Simulation summary

With GGA-PBE, we obtain for SrCaCu2O4 in I4/mmm an electronic density of states near the Fermi level (within about 0.4 eV) of 0.192 states/eV per atom.
Calculations on orthorhombic W<sub>2</sub>Ti in Cmmm, orthorhombic with r2SCAN meta-GGA yield an electronic density of states near the Fermi level (within about 0.4 eV) of 0.898 states/eV per atom.
With r2SCAN meta-GGA, we obtain for the As<sub>Te</sub> defect in trigonal SnTiS<sub>3</sub>Te in P3m1, trigonal (1 in 4) an electronic density of states near the Fermi level (within about 0.4 eV) of 0.152 states/eV per atom.
With GGA-PBEsol, we obtain for the neutral Si<sub>Ni</sub> defect in cubic Ni<sub>2</sub>Mn<sub>3</sub>Si in Fd-3m, cubic (24-atom cell) an electronic density of states near the Fermi level (within about 0.4 eV) of 0.806 states/eV per atom, a spin polarization around the Fermi energy of -18.39 %, a net spin magnetic moment per cell of 39.94 μ_B and a maximum spin magnetic moment on a single atom of 3.171 μ_B.
With GGA-PBEsol, we obtain for monoclinic PtSn<sub>3</sub>S<sub>3</sub>Se<sub>3</sub>Te<sub>2</sub> in Pm, monoclinic an electronic density of states near the Fermi level (within about 0.4 eV) of 0.198 states/eV per atom.
With GGA-PBEsol, we obtain for Zr2TaNbN4 in Pmm2 an electronic density of states near the Fermi level (within about 0.4 eV) of 0.340 states/eV per atom.
With r2SCAN meta-GGA, we obtain for a neutral Ti vacancy (site 2 of 2) in ZrTiN2 in Cmmm (32-atom cell) an electronic density of states near the Fermi level (within about 0.4 eV) of 0.344 states/eV per atom.
With r2SCAN+SOC, we obtain for the Au<sub>Ag</sub> defect in tetragonal ZnAgPt<sub>2</sub> in P4/mmm, tetragonal (1 in 8) an electronic density of states near the Fermi level (within about 0.4 eV) of 0.368 states/eV per atom.
With PBE+D4, we obtain for the neutral H<sub>i</sub> defect in trigonal Ga<sub>2</sub>SrH<sub>2</sub> in P-3m1, trigonal (30-atom cell) an electronic density of states near the Fermi level (within about 0.4 eV) of 0.104 states/eV per atom.
With GGA-PBEsol, we obtain for the Ge<sub>Al</sub> defect (next to 9 Al and 3 Cu) in trigonal Al<sub>3</sub>Cu in P-3m1, trigonal (1 in 27) an electronic density of states near the Fermi level (within about 0.4 eV) of 0.320 states/eV per atom.
With GGA-PBEsol, we obtain for the Ni<sub>Ag</sub> defect (site 2 of 3) in monoclinic Sn<sub>2</sub>Cu<sub>3</sub>Ag<sub>3</sub> in Pm, monoclinic (8.33% Ni) an electronic density of states near the Fermi level (within about 0.4 eV) of 0.272 states/eV per atom.
Calculations on tetragonal Ni<sub>2</sub>Fe in I4/mmm, tetragonal with r2SCAN meta-GGA yield an electronic density of states near the Fermi level (within about 0.4 eV) of 0.770 states/eV per atom, a spin polarization around the Fermi energy of -58.15 % and a maximum spin magnetic moment on a single atom of 2.978 μ_B.
Calculations on the neutral Te<sub>i</sub> defect in orthorhombic ZrBaTe<sub>6</sub> in Amm2, orthorhombic (32-atom cell) with DFT-LDA yield an electronic density of states near the Fermi level (within about 0.4 eV) of 0.396 states/eV per atom.
Calculations on a freestanding sheet of Ta<sub>3</sub>Br<sub>6</sub>Cl<sub>2</sub> with DFT-LDA (remark: doubtful: the average over energy may be far from the value at the Fermi level itself, and can even change the other way) yield an electronic density of states near the Fermi level (within about 0.4 eV) of 0.255 states/eV per atom.
Calculations on the Bi<sub>Ti</sub> defect in hexagonal MoTiN<sub>2</sub> in P-6m2, hexagonal (1 in 9) with r2SCAN+rVV10 yield an electronic density of states near the Fermi level (within about 0.4 eV) of 0.360 states/eV per atom.
Calculations on half-Heusler BiPtLu with SCAN yield an electronic density of states near the Fermi level (within about 0.4 eV) of 0.061 states/eV per atom.
Calculations on V substituting for Ta (site 1 of 3) in Zr2Ta5C7 in P-1 (1 in 10) with GGA-PBEsol yield an electronic density of states near the Fermi level (within about 0.4 eV) of 0.325 states/eV per atom.
With DFT-LDA, we obtain for the neutral v<sub>S</sub> defect (next to 1 Mo and 2 Zr) in orthorhombic MoZrS<sub>4</sub> in Pmma, orthorhombic (24-atom cell) an electronic density of states near the Fermi level (within about 0.4 eV) of 0.503 states/eV per atom.
With GGA-PBEsol, we obtain for the Zr<sub>Ti</sub> defect in tetragonal Ti<sub>2</sub>HfN<sub>3</sub> in I4/mmm, tetragonal (25% Zr) an electronic density of states near the Fermi level (within about 0.4 eV) of 0.369 states/eV per atom.
Calculations on the neutral v<sub>In</sub> defect in InHf<sub>2</sub>C MAX phase (32-atom cell) with r2SCAN meta-GGA yield an electronic density of states near the Fermi level (within about 0.4 eV) of 0.350 states/eV per atom.
Calculations on orthorhombic LuMg<sub>2</sub>B<sub>6</sub> in Cmmm, orthorhombic with GGA-PBEsol yield an electronic density of states near the Fermi level (within about 0.4 eV) of 0.194 states/eV per atom.
Calculations on monoclinic CdSr<sub>2</sub>BaGe<sub>4</sub>Si in Cm, monoclinic with BLYP yield an electronic density of states near the Fermi level (within about 0.4 eV) of 0.252 states/eV per atom.
With GGA-PBEsol, we obtain for the Bi<sub>Sn</sub> defect in cubic SnV<sub>6</sub>Sb in Pm-3, cubic (1 in 4) (remark: doubtful) an electronic density of states near the Fermi level (within about 0.4 eV) of 0.913 states/eV per atom.
With LAK, we obtain for the In<sub>Tl</sub> defect in tetragonal TlPd<sub>2</sub>Li in I4/mmm, tetragonal (1 in 8) an electronic density of states near the Fermi level (within about 0.4 eV) of 0.264 states/eV per atom.
Calculations on the Cu<sub>Fe</sub> defect in tetragonal Pb<sub>4</sub>PdFe in I422, tetragonal (12.5% Cu) with GGA-PBEsol yield an electronic density of states near the Fermi level (within about 0.4 eV) of 0.722 states/eV per atom, a spin polarization around the Fermi energy of -34.19 %, a net spin magnetic moment per cell of 17.91 μ_B and a maximum spin magnetic moment on a single atom of 2.671 μ_B.
With GGA-PBEsol, we obtain for hexagonal NbTa<sub>2</sub>C<sub>3</sub> in P-6m2, hexagonal an electronic density of states near the Fermi level (within about 0.4 eV) of 0.428 states/eV per atom.
Calculations on the neutral v<sub>Au</sub> defect (next to 9 Au and 3 Sn) in zeta′-SnAu<sub>5</sub> (24-atom cell) with r2SCAN meta-GGA (remark: doubtful) yield an electronic density of states near the Fermi level (within about 0.4 eV) of 0.298 states/eV per atom.
Calculations on trigonal TiSi<sub>2</sub>TaC<sub>4</sub> in P3m1, trigonal with GGA-PBEsol (remark: doubtful: the average over energy may be far from the value at the Fermi level itself, and can even change the other way) yield an electronic density of states near the Fermi level (within about 0.4 eV) of 0.227 states/eV per atom.
Calculations on the W<sub>Mo</sub> defect in tetragonal Al<sub>4</sub>Ag<sub>2</sub>MoTi in P4/mmm, tetragonal (1 in 4) with GGA-PBE yield an electronic density of states near the Fermi level (within about 0.4 eV) of 0.611 states/eV per atom, a spin polarization around the Fermi energy of 16.96 %, a net spin magnetic moment per cell of 7.86 μ_B and a maximum spin magnetic moment on a single atom of 1.094 μ_B.
With r2SCAN+SOC, we obtain for the Li<sub>La</sub> defect in fcc La (1 in 27) (remark: doubtful: the cells may differ in a second way, such as a distortion that only some of them made, so their differences needn't come from the stated change) an electronic density of states near the Fermi level (within about 0.4 eV) of 1.481 states/eV per atom.
Calculations on the neutral Pd<sub>i</sub> defect in tetragonal PbPd<sub>2</sub>Y<sub>2</sub> in P4/mbm, tetragonal (30-atom cell) with r2SCAN meta-GGA yield an electronic density of states near the Fermi level (within about 0.4 eV) of 0.483 states/eV per atom.
With GGA-PBE, we obtain for the Al<sub>Si</sub> defect in orthorhombic Ti<sub>2</sub>SiGe in Pmmm, orthorhombic (12.5% Al) an electronic density of states near the Fermi level (within about 0.4 eV) of 0.669 states/eV per atom.